Calculated properties

compound; symmetry; system; method; remark; result
YScTa2O8; P2; uniaxial strain ∥ [010]: -1%; r²SCAN; doubtful: it includes the strain energy of another functional's geometry; ΔE vs. the undeformed cell 1.081 meV/atom
Hg3Zn2Se2Te3; R3m; +2.4% uniaxial strain along [11-20]; Stillinger-Weber (force field); -; "ΔE vs. the undeformed cell 2.501 meV/atom; σ (uniaxial, tension positive) 1.197 GPa"
W6Ag; Fmmm; (100) in-plane biaxial strain of +1.6%; PET-OMAD-S (machine-learned potential); -; "ΔE vs. the undeformed cell 8.525 meV/atom; average in-plane stress (tensile positive) 5.304 GPa"
Ge5Si; Imm2; (001) in-plane biaxial strain of -0.75%; GFN1-xTB (tight binding); -; "ΔE vs. the undeformed cell 0.957 meV/atom; average in-plane stress (tensile positive) -0.854 GPa"
MgSiNSb; P3m1; uniaxially strained by +2% along [0001], zero transverse strain; SevenNet-0+D3(BJ) (machine-learned potential); doubtful: it relaxed to a cell whose proportions differ from the given one's by over 8%; "ΔE vs. the undeformed cell 2.974 meV/atom; σ (uniaxial, tension positive) 2.458 GPa"
ordered GeS0.5Se0.5; -; 2D form, uniaxial ε = +1% along the shortest lattice translation; PBEsol; -; "ΔE vs. the undeformed cell 0.388 meV/atom; in-plane uniaxial stress (+ tensile, − compressive) 0.380 N/m"
α-Ti; P6_3/mmc; (0001) in-plane biaxial strain of +0.5%; MEAM (force field); -; "ΔE vs. the undeformed cell 0.560 meV/atom; average in-plane stress (tensile positive) 1.024 GPa"
PbTiO3; Amm2; (001) in-plane biaxial strain of +0.75%; PBE; -; "ΔE vs. the undeformed cell 1.130 meV/atom; average in-plane stress (tensile positive) 2.105 GPa"
α-LiAlO2; -; uniaxially strained by -1.5% along [0001], zero transverse strain; rigid-ion Morse (force field); -; "ΔE vs. the undeformed cell 1.578 meV/atom; σ (uniaxial, tension positive) -4.309 GPa"
ordered Hf0.25Zr0.75O2; Pm; (001) in-plane biaxial strain of -2.4%; MACE-MPA-0+D3(BJ) (machine-learned potential); -; "ΔE vs. the undeformed cell 12.33 meV/atom; average in-plane stress (tensile positive) -7.017 GPa"
Pb3Zr2TiO9; Pm; (001) in-plane biaxial strain of +1%; PBEsol; -; "ΔE vs. the undeformed cell 1.286 meV/atom; average in-plane stress (tensile positive) 1.612 GPa"
Pt3Zn3Sn2; Pmm2; -1% biaxial strain in the (010) plane; PBE; doubtful; ΔE vs. the undeformed cell 1.735 meV/atom
LiOH; P4/nmm; uniaxially strained by +1.5% along [100], zero transverse strain; PBE+D3(BJ); -; "ΔE vs. the undeformed cell 0.182 meV/atom; σ (uniaxial, tension positive) 1.155 GPa"
GaBP2; R3m; biaxially strained by -4.5% in the (0001) plane, cell otherwise fixed; r²SCAN; -; "ΔE vs. the undeformed cell 60.33 meV/atom; average in-plane stress (tensile positive) -14.74 GPa"
wurtzite GaP; -; (10-10) in-plane biaxial strain of +1.6%; SevenNet-0 (machine-learned potential); -; "ΔE vs. the undeformed cell 4.054 meV/atom; average in-plane stress (tensile positive) 1.948 GPa"
Ag3CuCo2Sn2; Amm2; -3% uniaxial strain along [100]; CHGNet 0.3.0 (machine-learned potential); -; "ΔE vs. the undeformed cell 4.079 meV/atom; σ (uniaxial, tension positive) -2.611 GPa"
RbAlO2; Pna2_1; biaxially strained by -3% in the (001) plane, cell otherwise fixed; SevenNet-l3i5+D3(BJ) (machine-learned potential); doubtful; "ΔE vs. the undeformed cell 18.76 meV/atom; average in-plane stress (tensile positive) -6.796 GPa"
Ba3Si4; P4_2/mnm; biaxially strained by +1.5% in the (110) plane, cell otherwise fixed; PBEsol; -; "ΔE vs. the undeformed cell 3.359 meV/atom; average in-plane stress (tensile positive) 1.267 GPa"
rhombohedral perovskite KNbO3; -; uniaxial strain ∥ [11-20]: -0.5%; PBE; -; "ΔE vs. the undeformed cell 0.094 meV/atom; σ (uniaxial, tension positive) -0.381 GPa"
In9Al2GaTe3Se9; P31m; biaxially strained by +2% in the (0001) plane, cell otherwise fixed; MACE-MPA-0+D3(BJ) (machine-learned potential); -; "ΔE vs. the undeformed cell 6.329 meV/atom; average in-plane stress (tensile positive) 1.587 GPa"
Cr3Si-type V3As; -; (110) in-plane biaxial strain of +0.5%; PBEsol; -; "ΔE vs. the undeformed cell 0.653 meV/atom; average in-plane stress (tensile positive) 1.869 GPa"
Sn2GePb; P3m1; uniaxial strain ∥ [0001]: -1%; PBEsol; doubtful; ΔE vs. the undeformed cell 0.874 meV/atom
InAs; -; uniaxial strain ∥ [111]: -1.5%; PET-OMat-S+D3(BJ) (machine-learned potential); -; "ΔE vs. the undeformed cell 1.761 meV/atom; σ (uniaxial, tension positive) -1.288 GPa"
tetragonal perovskite BaTiO3; -; (110) in-plane biaxial strain of +2%; MACE-MPA-0+D3(BJ) (machine-learned potential); -; "ΔE vs. the undeformed cell 8.429 meV/atom; average in-plane stress (tensile positive) 4.923 GPa"
Pb3ZrTi2O9; Pmm2; -4.5% biaxial strain in the (010) plane, other dimensions held; PBEsol; -; "ΔE vs. the undeformed cell 50.60 meV/atom; average in-plane stress (tensile positive) -15.06 GPa"
Al3AsSb2; Imm2; (001) in-plane biaxial strain of +2.4%; PET-OMat-S (machine-learned potential); -; "ΔE vs. the undeformed cell 8.156 meV/atom; average in-plane stress (tensile positive) 1.887 GPa"
TaV4WC6; P-6; (0001) in-plane biaxial strain of +0.8%; PET-OMat-S (machine-learned potential); -; "ΔE vs. the undeformed cell 2.329 meV/atom; average in-plane stress (tensile positive) 4.712 GPa"
Ge4Si; C2/m; +1.6% biaxial strain in the (100) plane, other dimensions held; Tersoff (force field); -; "ΔE vs. the undeformed cell 6.859 meV/atom; average in-plane stress (tensile positive) 2.991 GPa"
rutile GeO2; P4_2/mnm; uniaxial strain ∥ [001]: -3%; rigid-ion Morse (force field); -; "ΔE vs. the undeformed cell 13.43 meV/atom; σ (uniaxial, tension positive) -15.58 GPa"
Si2GeSn; P-6m2; +1.2% biaxial strain in the (0001) plane; GFN1-xTB (tight binding); -; "ΔE vs. the undeformed cell 2.686 meV/atom; average in-plane stress (tensile positive) 1.473 GPa"
PtPdSi2; Pmn2_1; (010) in-plane biaxial strain of +1%; PET-OMAD-S (machine-learned potential); -; "ΔE vs. the undeformed cell 2.032 meV/atom; average in-plane stress (tensile positive) 2.180 GPa"
hexagonal perovskite CsMgCl3; -; biaxially strained by -3.6% in the (0001) plane, cell otherwise fixed; SevenNet-l3i5 (machine-learned potential); -; "ΔE vs. the undeformed cell 9.490 meV/atom; average in-plane stress (tensile positive) -1.567 GPa"